Relaxed structures from a DFT study of Mo(CH2CHCHCH2) adsorbed on Mo(110) precovered with 8.0 O per nm²

They can include metastable forms and reference structures, such as a clean host or a free molecule. Learned potentials proposed many of the starting structures, and made any amorphous part.

A slab (C4H6Mo65O9), relaxed in rev-vdW-DF2 with the first 32 atoms held:
84
Lattice="10.9074 0 0 -3.6358 10.2836 0 0 0 25" pbc="T T F"
Mo 0 0 6
Mo 2.727 0 6
Mo 5.454 0 6
Mo 8.181 0 6
Mo -0.909 2.571 6
Mo 1.818 2.571 6
Mo 4.545 2.571 6
Mo 7.272 2.571 6
Mo -1.818 5.142 6
Mo 0.909 5.142 6
Mo 3.636 5.142 6
Mo 6.363 5.142 6
Mo -2.727 7.713 6
Mo 0 7.713 6
Mo 2.727 7.713 6
Mo 5.454 7.713 6
Mo 0.909 1.285 8.226
Mo 3.636 1.285 8.226
Mo 6.363 1.285 8.226
Mo 9.089 1.285 8.226
Mo 0 3.856 8.226
Mo 2.727 3.856 8.226
Mo 5.454 3.856 8.226
Mo 8.181 3.856 8.226
Mo -0.909 6.427 8.226
Mo 1.818 6.427 8.226
Mo 4.545 6.427 8.226
Mo 7.272 6.427 8.226
Mo -1.818 8.998 8.226
Mo 0.909 8.998 8.226
Mo 3.636 8.998 8.226
Mo 6.363 8.998 8.226
Mo 0.014 0.014 10.412
Mo 2.705 0.018 10.408
Mo 6.356 5.144 10.414
Mo -0.018 7.736 10.449
Mo 1.805 10.269 10.443
Mo 4.531 10.276 10.431
Mo 1.823 2.554 10.48
Mo 4.527 2.571 10.494
Mo 7.255 2.565 10.493
Mo 9.988 2.571 10.508
Mo 0.919 5.139 10.463
Mo 3.607 5.134 10.499
Mo -1.817 5.159 10.504
Mo 2.732 7.699 10.528
Mo 5.447 7.696 10.462
Mo -2.72 7.753 10.46
Mo 5.467 3.906 12.637
Mo 7.176 6.392 12.642
Mo 0.781 9.055 12.58
Mo 6.222 9.087 12.583
Mo 0.981 1.232 12.67
Mo 3.706 1.27 12.677
Mo 6.474 1.263 12.694
Mo 9.182 1.309 12.679
Mo 0.024 3.881 12.682
Mo 8.059 3.907 12.729
Mo -0.925 6.354 12.709
Mo 4.593 6.373 12.709
Mo 1.705 6.503 12.714
Mo -1.898 8.943 12.689
Mo 3.534 9.074 12.733
Mo 2.581 3.92 12.841
O -0.327 2.217 13.842
O 5.089 2.333 13.802
O 2.355 2.219 13.867
O 7.814 2.221 13.893
O -1.362 4.742 13.888
O 3.099 5.535 13.897
O -2.289 7.349 13.922
O 2.079 8.167 13.851
O 4.957 8.292 14.047
Mo 6.651 7.541 14.823
H 6.753 4.709 15.985
H 4.521 5.864 15.976
C 6.672 5.754 16.295
H -2.106 5.974 16.267
C 5.407 6.428 16.273
C 7.862 6.48 16.502
H -2.092 8.415 16.642
C 7.855 7.896 16.675
H 5.203 7.205 17.024
H 7.107 8.37 17.321

A slab (C4H6Mo65O9), relaxed in rev-vdW-DF2 with the first 32 atoms held:
84
Lattice="10.9074 0 0 -3.6358 10.2836 0 0 0 25" pbc="T T F"
Mo 0 0 6
Mo 2.727 0 6
Mo 5.454 0 6
Mo 8.181 0 6
Mo -0.909 2.571 6
Mo 1.818 2.571 6
Mo 4.545 2.571 6
Mo 7.272 2.571 6
Mo -1.818 5.142 6
Mo 0.909 5.142 6
Mo 3.636 5.142 6
Mo 6.363 5.142 6
Mo -2.727 7.713 6
Mo 0 7.713 6
Mo 2.727 7.713 6
Mo 5.454 7.713 6
Mo 0.909 1.285 8.226
Mo 3.636 1.285 8.226
Mo 6.363 1.285 8.226
Mo 9.089 1.285 8.226
Mo 0 3.856 8.226
Mo 2.727 3.856 8.226
Mo 5.454 3.856 8.226
Mo 8.181 3.856 8.226
Mo -0.909 6.427 8.226
Mo 1.818 6.427 8.226
Mo 4.545 6.427 8.226
Mo 7.272 6.427 8.226
Mo -1.818 8.998 8.226
Mo 0.909 8.998 8.226
Mo 3.636 8.998 8.226
Mo 6.363 8.998 8.226
Mo 2.716 0.001 10.43
Mo 5.451 0.001 10.435
Mo 4.547 2.588 10.437
Mo 6.336 5.154 10.422
Mo -3.612 10.263 10.44
Mo 4.55 10.273 10.431
Mo 1.831 2.565 10.462
Mo 7.267 2.576 10.481
Mo 9.993 2.566 10.5
Mo 0.908 5.139 10.457
Mo 3.608 5.14 10.503
Mo 9.079 5.153 10.492
Mo -0.021 7.731 10.463
Mo 2.722 7.712 10.524
Mo 5.449 7.717 10.491
Mo 8.165 7.71 10.465
Mo 3.782 1.381 12.591
Mo 5.452 3.913 12.632
Mo 7.202 6.377 12.648
Mo 0.979 1.253 12.674
Mo 6.488 1.263 12.679
Mo 9.214 1.253 12.686
Mo 0.017 3.856 12.678
Mo 8.045 3.931 12.703
Mo -0.906 6.378 12.694
Mo 4.587 6.355 12.73
Mo 1.717 6.475 12.713
Mo 0.779 9.041 12.672
Mo 3.525 9.052 12.707
Mo 6.237 9.051 12.671
Mo 2.538 3.886 12.817
Mo -1.827 8.993 12.796
O 7.853 2.241 13.842
O 5.17 2.346 13.822
O -2.45 7.319 13.84
O -0.334 2.217 13.859
O -1.359 4.768 13.855
O 3.128 5.491 13.893
O 2.131 8.121 13.86
O 4.963 8.074 13.852
O 2.429 2.137 13.989
Mo 2.749 0.12 14.615
H -0.069 0.368 15.677
H -3.028 8.936 15.702
H -1.032 7.91 15.752
C -2.834 10.007 15.812
H 0.757 8.259 16.022
C -0.261 8.646 15.997
C 1.82 0.175 16.697
C -0.575 9.777 16.792
H 1.733 1.157 17.168
H 3.871 0.006 17.321

A slab (C4H6Mo65O9), relaxed in rev-vdW-DF2 with the first 32 atoms held:
84
Lattice="10.9074 0 0 -3.6358 10.2836 0 0 0 25" pbc="T T F"
Mo 0 0 6
Mo 2.727 0 6
Mo 5.454 0 6
Mo 8.181 0 6
Mo -0.909 2.571 6
Mo 1.818 2.571 6
Mo 4.545 2.571 6
Mo 7.272 2.571 6
Mo -1.818 5.142 6
Mo 0.909 5.142 6
Mo 3.636 5.142 6
Mo 6.363 5.142 6
Mo -2.727 7.713 6
Mo 0 7.713 6
Mo 2.727 7.713 6
Mo 5.454 7.713 6
Mo 0.909 1.285 8.226
Mo 3.636 1.285 8.226
Mo 6.363 1.285 8.226
Mo 9.089 1.285 8.226
Mo 0 3.856 8.226
Mo 2.727 3.856 8.226
Mo 5.454 3.856 8.226
Mo 8.181 3.856 8.226
Mo -0.909 6.427 8.226
Mo 1.818 6.427 8.226
Mo 4.545 6.427 8.226
Mo 7.272 6.427 8.226
Mo -1.818 8.998 8.226
Mo 0.909 8.998 8.226
Mo 3.636 8.998 8.226
Mo 6.363 8.998 8.226
Mo 0.001 0.003 10.44
Mo 2.703 0.014 10.393
Mo 0.916 5.141 10.448
Mo 6.34 5.153 10.436
Mo -0.02 7.727 10.436
Mo 1.809 10.274 10.439
Mo -0.898 2.595 10.456
Mo 1.832 2.552 10.474
Mo 4.537 2.563 10.495
Mo 7.27 2.575 10.495
Mo 3.62 5.135 10.51
Mo 9.082 5.157 10.512
Mo -2.733 7.735 10.474
Mo 2.716 7.682 10.469
Mo 5.444 7.708 10.492
Mo 4.555 10.274 10.451
Mo 0.004 3.889 12.64
Mo -1.851 8.986 12.643
Mo 0.789 9.057 12.558
Mo 1.014 1.248 12.673
Mo 3.732 1.291 12.669
Mo 6.46 1.28 12.721
Mo 9.228 1.29 12.696
Mo 5.452 3.897 12.676
Mo 8.009 3.909 12.737
Mo -0.923 6.399 12.693
Mo 4.65 6.425 12.743
Mo 7.214 6.379 12.676
Mo 1.72 6.484 12.668
Mo 3.513 9.024 12.685
Mo 6.265 9.013 12.697
Mo 2.591 3.929 12.837
O -0.264 2.281 13.834
O -1.363 4.78 13.843
O -2.437 7.435 13.831
O 2.039 8.12 13.818
O 2.378 2.24 13.867
O 5.098 2.307 13.855
O 3.124 5.543 13.868
O 7.879 2.123 14.017
O 4.85 8.273 14.046
Mo 8.273 0.066 14.667
H 5.38 0.247 15.619
C 2.727 10.189 15.945
H 2.794 9.113 16.14
C 7.218 0.837 16.575
H 6.909 1.884 16.613
C 5.522 9.57 16.595
H 4.953 8.647 16.737
H 6.603 9.462 16.698
C 8.578 0.552 16.874
H 9.223 1.399 17.124

A slab (C4H6Mo65O9), relaxed in rev-vdW-DF2 with the first 32 atoms held:
84
Lattice="10.9074 0 0 -3.6358 10.2836 0 0 0 25" pbc="T T F"
Mo 0 0 6
Mo 2.727 0 6
Mo 5.454 0 6
Mo 8.181 0 6
Mo -0.909 2.571 6
Mo 1.818 2.571 6
Mo 4.545 2.571 6
Mo 7.272 2.571 6
Mo -1.818 5.142 6
Mo 0.909 5.142 6
Mo 3.636 5.142 6
Mo 6.363 5.142 6
Mo -2.727 7.713 6
Mo 0 7.713 6
Mo 2.727 7.713 6
Mo 5.454 7.713 6
Mo 0.909 1.285 8.226
Mo 3.636 1.285 8.226
Mo 6.363 1.285 8.226
Mo 9.089 1.285 8.226
Mo 0 3.856 8.226
Mo 2.727 3.856 8.226
Mo 5.454 3.856 8.226
Mo 8.181 3.856 8.226
Mo -0.909 6.427 8.226
Mo 1.818 6.427 8.226
Mo 4.545 6.427 8.226
Mo 7.272 6.427 8.226
Mo -1.818 8.998 8.226
Mo 0.909 8.998 8.226
Mo 3.636 8.998 8.226
Mo 6.363 8.998 8.226
Mo 0.009 0.024 10.412
Mo 6.356 5.141 10.406
Mo 4.538 10.273 10.412
Mo 2.705 0.017 10.454
Mo 1.826 2.564 10.479
Mo 4.514 2.594 10.483
Mo 7.248 2.575 10.459
Mo 9.994 2.571 10.486
Mo 0.923 5.136 10.455
Mo 3.62 5.139 10.497
Mo -1.813 5.158 10.497
Mo -2.736 7.749 10.46
Mo -0.021 7.737 10.468
Mo 2.746 7.692 10.517
Mo 5.448 7.696 10.476
Mo 1.815 10.277 10.48
Mo 6.44 1.218 12.603
Mo 0.856 8.976 12.601
Mo 6.285 9.143 12.565
Mo 3.632 1.245 12.72
Mo 0.873 1.297 12.651
Mo 9.079 1.366 12.65
Mo 5.513 3.811 12.663
Mo 0.002 3.915 12.675
Mo 8.087 3.954 12.656
Mo 4.608 6.301 12.684
Mo -0.915 6.4 12.7
Mo 7.171 6.404 12.651
Mo 1.739 6.467 12.707
Mo 2.612 3.873 12.81
Mo -1.902 9.017 12.765
Mo 3.59 9.08 12.76
O 5.142 2.217 13.825
O -0.467 2.264 13.833
O 2.265 2.212 13.877
O -1.414 4.766 13.859
O 3.137 5.477 13.882
O -2.277 7.349 13.93
O 2.174 8.096 13.864
O -0.411 9.852 13.897
O 5.052 8.56 14.127
Mo 6.662 7.629 14.81
H 6.636 4.815 16.006
H 4.459 6.063 15.98
C 6.602 5.865 16.305
H 8.741 5.992 16.287
C 5.367 6.594 16.271
C 7.822 6.54 16.51
H -2.051 8.436 16.614
C 7.877 7.958 16.659
H 5.194 7.387 17.013
H 7.146 8.475 17.292

A slab (C4H6Mo65O9), relaxed in rev-vdW-DF2 with the first 32 atoms held:
84
Lattice="10.9074 0 0 -3.6358 10.2836 0 0 0 25" pbc="T T F"
Mo 0 0 6
Mo 2.727 0 6
Mo 5.454 0 6
Mo 8.181 0 6
Mo -0.909 2.571 6
Mo 1.818 2.571 6
Mo 4.545 2.571 6
Mo 7.272 2.571 6
Mo -1.818 5.142 6
Mo 0.909 5.142 6
Mo 3.636 5.142 6
Mo 6.363 5.142 6
Mo -2.727 7.713 6
Mo 0 7.713 6
Mo 2.727 7.713 6
Mo 5.454 7.713 6
Mo 0.909 1.285 8.226
Mo 3.636 1.285 8.226
Mo 6.363 1.285 8.226
Mo 9.089 1.285 8.226
Mo 0 3.856 8.226
Mo 2.727 3.856 8.226
Mo 5.454 3.856 8.226
Mo 8.181 3.856 8.226
Mo -0.909 6.427 8.226
Mo 1.818 6.427 8.226
Mo 4.545 6.427 8.226
Mo 7.272 6.427 8.226
Mo -1.818 8.998 8.226
Mo 0.909 8.998 8.226
Mo 3.636 8.998 8.226
Mo 6.363 8.998 8.226
Mo 8.159 0.002 10.417
Mo 0.923 5.143 10.446
Mo 6.344 5.134 10.408
Mo -3.619 10.281 10.425
Mo -0.923 10.274 10.436
Mo 1.819 10.28 10.434
Mo 1.825 2.55 10.463
Mo 4.527 2.564 10.488
Mo 7.263 2.569 10.488
Mo 9.997 2.572 10.502
Mo 3.601 5.139 10.498
Mo -1.812 5.16 10.492
Mo 2.719 7.719 10.529
Mo 5.437 7.692 10.468
Mo 8.161 7.73 10.458
Mo -0.028 7.753 10.48
Mo 3.725 1.323 12.635
Mo 5.484 3.919 12.639
Mo 7.186 6.396 12.613
Mo 6.289 9.134 12.575
Mo 0.99 1.267 12.663
Mo 6.486 1.266 12.693
Mo 9.193 1.315 12.69
Mo 0.036 3.89 12.659
Mo 8.069 3.909 12.721
Mo -0.923 6.355 12.688
Mo 4.614 6.381 12.735
Mo 1.727 6.494 12.705
Mo 0.808 9.056 12.659
Mo 3.56 9.076 12.716
Mo 2.6 3.948 12.814
Mo -1.803 9.032 12.861
O -0.309 2.236 13.847
O 5.114 2.337 13.801
O 7.824 2.232 13.89
O 2.392 2.256 13.86
O -1.344 4.739 13.863
O 3.12 5.534 13.9
O -2.305 7.213 13.942
O 2.145 8.129 13.852
O 4.919 8.147 14.105
Mo 6.772 7.888 14.652
C -0.503 9.122 14.802
H 0.377 9.788 14.909
H 1.889 0.586 15.161
H -0.32 8.134 15.236
C -1.733 9.778 15.193
C -2.756 9.222 16.034
H -3.495 9.961 16.371
H -2.047 7.2 16.466
C 8.042 7.917 16.553
H 7.349 7.751 17.382
